First-principles data

When Cu<sub>2</sub>GeO<sub>2</sub> (space group C2/c) is calculated with WC (remark: doubtful: it includes the strain energy of another functional's geometry), the ΔH<sub>f</sub> is -0.72 eV atom⁻¹.
When Mg<sub>4</sub>LaAl<sub>3</sub> (space group P4/mmm) is calculated with PET-MAD-S 1.6 (machine-learned potential), the ΔH<sub>f</sub> is -0.13 eV atom⁻¹.